First-principles data

oxidative addition reaction IrH(CO)₃ + H₂ → IrH₃(CO)₃ in the gas phase by ωB97M-V//ωB97X-D3(BJ) (remark: this method missed its lab check on activation energies) → enthalpy barrier at 298 K with respect to the free reactants on the singlet potential energy surface 2.1 kJ mol⁻¹
the gas-phase reaction Sn(OiPr)2 → Sn(OH)(OiPr) + propene by CCSD(T)//PBE0-D3(BJ) (remark: not checked against measurements) → enthalpy of activation at 298 K (one step) 257.7 kJ mol⁻¹
gas-phase reaction NbH(NMe2)4 → Nb(NMe2)3 + HNMe2 by ωB97M-V//PBE0-D3(BJ) (remark: not checked against measurements; the saddle lies below the separated products; the products need a change of spin) → enthalpy of activation at 298 K (one step) 152.1 kJ mol⁻¹, one-step Gibbs energy of the transition state relative to the reactants at 298 K and 1 bar 153 kJ mol⁻¹, one-step Gibbs energy of the transition state relative to the reactants at 500 K and 1 bar 154 kJ mol⁻¹, one-step Gibbs energy of the transition state relative to the reactants at 700 K and 1 bar 156 kJ mol⁻¹
gas-phase reaction Ta((CH3)3CN)(N(CH3)2)3 → TaH((CH3)3CN)(N(CH3)2)2 + CH3NCH2 by CCSD(T)//PBE0-D3(BJ) (remark: the same calculation in ωB97M-V missed its lab check on main-group barriers; the saddle lies below the separated products) → activation enthalpy at 298 K (one step) 181.9 kJ mol⁻¹
gas-phase reaction RhCp(chd) + NH3 → Rh(NH2)(chd) + CpH, chd: 1,3-cyclohexadiene by ωB97M(2)//ωB97M-V (remark: not checked against measurements; the saddle lies below the separated products; the barrier from the reactants' complex may be much higher) → ΔH^‡ at 298 K for one step, referenced to isolated reactants 176.1 kJ mol⁻¹
homogeneous gas reaction Zn(CH₃)₂ + CH₃ → Zn(CH₂)(CH₃) + CH₄ (abstraction route) by ωB97M-V//ωB97X-D3(BJ) (remark: this method missed its lab check on activation energies) → enthalpic barrier at 298 K from infinitely separated reactants along the doublet reaction path 52.2 kJ mol⁻¹
gas-phase reaction SnBr4 + H2O → SnBr3(OH) + HBr by r2SCAN-D4//PBE0-D3(BJ) (remark: not checked against measurements; the saddle lies below the separated products; the barrier from the reactants' complex may be much higher) → ΔH^‡ at 298 K for one step, referenced to isolated reactants 61.5 kJ mol⁻¹
the gas-phase protolysis Ir(EtCp)(cod) + HCOOH → Ir(HCOO)(cod) + EtCpH, EtCpH: 1-ethylcyclopentadiene, cod: 1,5-cyclooctadiene by PW6B95-D3(BJ)//ωB97X-D3(BJ) (remark: the same calculation in ωB97M-V missed its lab check on activation energies) → enthalpy barrier at 298 K with respect to the free reactants on the singlet potential energy surface 104.4 kJ mol⁻¹
bimolecular gas-phase addition step HCl + OsO₄ → OsO₃(OH)Cl by CCSD(T)//ωB97X-D3(BJ) (remark: not checked against measurements; its basis overbinds saddles with such heavy atoms, so the barrier is probably too low) → enthalpy barrier at 298 K with respect to the free reactants on the singlet potential energy surface 89.8 kJ mol⁻¹
the gas-phase reaction CH3N(CH3)CHO → HN(CH3)2 + CO by optB88-vdW//PBE0-D3(BJ) (remark: the same calculation in ωB97M-V missed its lab check on main-group barriers) → activation enthalpy at 298 K (one step) 311.6 kJ mol⁻¹
vapor-phase conversion of In(CH₃)₃ and SiCl₄ into In(CH₃)₂Cl and SiCl₃CH₃ by exchange of ligands by CCSD(T)//ωB97X-D3(BJ) (remark: not checked against measurements; its basis overbinds saddles with such heavy atoms, so the barrier is probably too low) → enthalpy barrier at 298 K with respect to the free reactants on the singlet potential energy surface 92.1 kJ mol⁻¹
gas-phase protolysis Ni(CH2CHCH2)Cp + HI → NiCpI + CH3CHCH2 by PBE0-D3(BJ)//ωB97X-D3(BJ) (remark: the same calculation in ωB97M-V missed its lab check on activation energies) → enthalpy of activation at 298 K (triplet pathway, from separated reactants) 57.8 kJ mol⁻¹
gas-phase reaction SeH(NHMe) → Se + MeNH2 by r2SCAN-D4//PBE0-D3(BJ) (remark: not checked against measurements; the products need a change of spin) → enthalpy of activation at 298 K (one step) 135.7 kJ mol⁻¹
the gas-phase silylation ZrF4 + Si2H6 → Zr(SiH3)F3 + SiH3F by PW6B95-D3(BJ)//ωB97X-D3(BJ) (remark: not checked against measurements) → enthalpy barrier at 298 K with respect to the free reactants on the singlet potential energy surface 125.1 kJ mol⁻¹
gas-phase reaction Cu(OtBu) → Cu(OH) + Me2C=CH2 by ωB97M-V//PBE0-D3(BJ) (remark: not checked against measurements; the program warned about an electronic state) → enthalpy of activation at 298 K (one step) 237.8 kJ mol⁻¹, one-step Gibbs energy of the transition state relative to the reactants at 298 K and 1 bar 237 kJ mol⁻¹, one-step Gibbs energy of the transition state relative to the reactants at 500 K and 1 bar 237 kJ mol⁻¹, one-step Gibbs energy of the transition state relative to the reactants at 700 K and 1 bar 236 kJ mol⁻¹
gas-phase reaction HiPr-amd → CH3CH(CH3)NC(CH3)NC(CH3)CH3 + H2, HiPr-amd: N,N'-diisopropylacetamidine by rev-vdW-DF2//PBE0-D3(BJ) (remark: the same calculation in ωB97M-V missed its lab check on main-group barriers) → activation enthalpy at 298 K (one step) 181.9 kJ mol⁻¹
gas-phase reaction SiF3(OiPr) → SiF3(OH) + propene by PBE0-D3(BJ) (remark: not checked against measurements) → enthalpy of activation at 298 K (one step) 218.7 kJ mol⁻¹, entropy change from reactants to transition state at 298 K and 1 bar, one step 7 J/(mol K)
gas-phase reaction Ti(nPr)4 → TiH(nPr)3 + propene by r2SCAN-D4//ωB97M-V (remark: not checked against measurements; the saddle lies below the separated products) → enthalpy of activation at 298 K (one step) 112.3 kJ mol⁻¹
the gas-phase reaction Al(CH3CH(CH2)CH3)2Cl → Al(CH3CH(CH2)CH3)(CH3)Cl + CH3CHCH2 by ωB97M(2)//PBE0-D3(BJ) (remark: the same calculation in ωB97M-V missed its lab check on main-group barriers) → activation enthalpy at 298 K (one step) 155.1 kJ mol⁻¹
gas-phase silylation Ta((CH3)3CN)(N(CH3)2)3 + Si2H6 → Ta((CH3)3CN)(N(CH3)2)2(SiH3) + SiH3N(CH3)2 by PW6B95-D3(BJ)//ωB97X-D3(BJ) (remark: not checked against measurements) → enthalpy barrier at 298 K with respect to the free reactants on the singlet potential energy surface 37.5 kJ mol⁻¹
gas-phase reaction HfCp2Cl2 + SiF(OH)(OSiH3)2 → Hf(OSiF(OSiH3)2)Cp2Cl + HCl, second reactant: a molecular model of a silanol beside a fluoride; surface modeled: silica by r2SCAN-D4//ωB97X-D3(BJ) (remark: not checked against measurements; the saddle lies below the separated products) → enthalpy barrier at 298 K with respect to the free reactants on the singlet potential energy surface -6.1 kJ mol⁻¹
gas-phase reaction SiMe3(NiPr2) → SiHMe3 + iPrN=CMe2 by CCSD(T)//PBE0-D3(BJ) (remark: not checked against measurements) → enthalpy of activation at 298 K (one step) 323.5 kJ mol⁻¹
gas-phase reaction Hf(OMe)3(OiPr) → Hf(OH)(OMe)3 + propene by ωB97M-V//PBE0-D3(BJ) (remark: not checked against measurements) → enthalpy of activation at 298 K (one step) 266.5 kJ mol⁻¹, one-step Gibbs energy of the transition state relative to the reactants at 298 K and 1 bar 266 kJ mol⁻¹, one-step Gibbs energy of the transition state relative to the reactants at 500 K and 1 bar 265 kJ mol⁻¹, one-step Gibbs energy of the transition state relative to the reactants at 700 K and 1 bar 263 kJ mol⁻¹
the gas-phase ligand exchange PtCl2(CO)2 + SiH2I2 → PtClI(CO)2 + SiH2ClI by ωB97M-V//ωB97X-D3(BJ) (remark: not checked against measurements) → enthalpy barrier at 298 K with respect to the free reactants on the singlet potential energy surface 71.6 kJ mol⁻¹
gas-phase reaction WF₆ + HI → WF₅I + HF by ωB97M-V//ωB97X-D3(BJ) (remark: this method missed its lab check on activation energies; part of the path wasn't followed, so the barrier may be higher) → enthalpy barrier at 298 K with respect to the free reactants on the singlet potential energy surface 128.9 kJ mol⁻¹
gas-phase reaction Zr(NMe2)3(OEt) → ZrH(NMe2)3 + MeCHO by r2SCAN-D4//PBE0-D3(BJ) (remark: not checked against measurements; the saddle lies below the separated products) → enthalpy of activation at 298 K (one step) 207.2 kJ mol⁻¹
the gas-phase reaction Li(OMe) → LiH + HCHO by r2SCAN-D4//PBE0-D3(BJ) (remark: not checked against measurements; the saddle lies below the separated products) → enthalpy of activation at 298 K (one step) 167.1 kJ mol⁻¹
the gas-phase reaction YCp3 + HF → YCp2F + CpH by ωB97M-V//PBE0-D3(BJ) (remark: not checked against measurements; the reactants first form a complex; the barrier from the reactants' complex may be much higher) → ΔH^‡ at 298 K for one step, referenced to isolated reactants -26.1 kJ mol⁻¹, Δ‡G (one step, 298 K, 1 bar, from separated reactants) 11 kJ mol⁻¹, Δ‡G (one step, 500 K, 1 bar, from separated reactants) 38 kJ mol⁻¹, Δ‡G (one step, 700 K, 1 bar, from separated reactants) 66 kJ mol⁻¹
the gas-phase reaction Rh(CH2CHCH2)3 → Rh(CH2CHCH2) + CH2CHCH2CH2CHCH2 by optB88-vdW//PBE0-D3(BJ) (remark: the same calculation in ωB97M-V missed its lab check on main-group barriers; the saddle lies below the separated products) → activation enthalpy at 298 K (one step) 114.1 kJ mol⁻¹
gas-phase reaction Si(CH3)3(OC(CH3)(CHC(CH3)(O))) → Si(CH3)3(OH) + CH3C(O)CHCCH2 by PBE0-D3(BJ) (remark: the same calculation in ωB97M-V missed its lab check on main-group barriers) → activation enthalpy at 298 K (one step) 298.4 kJ mol⁻¹, Eyring activation entropy at 298 K and 1 bar (single step) -10 J/(mol K)
the gas-phase reaction AlH2(EtCp) → AlH + cyclo[C(CH2CH3)CHCH2CHCH] by RPBE//PBE0-D3(BJ) (remark: the same calculation in ωB97M-V missed its lab check on main-group barriers; a bond opens before this saddle, over an unknown barrier) → activation enthalpy at 298 K (one step) 168.4 kJ mol⁻¹
gas-phase reaction CoCp(CO) + Si(NH2)(OSiH3)3 → CoH(NHSi(OSiH3)3)Cp(CO), second reactant: a molecular model of an amino group on oxide; surface modeled: silicon oxynitride by ωB97M-V//ωB97X-D3(BJ) (remark: not checked against measurements) → enthalpy of activation at 298 K (triplet pathway, from separated reactants) 116.7 kJ mol⁻¹